compound; method; remark; segregation energy from its most stable site in bulk Cu (negative if bound) [eV]
Mn diffusion along the Σ17 (410)[001] symmetric tilt grain boundary in fcc Cu; RPBE; the same calculation in r2SCAN missed its lab check; -0.38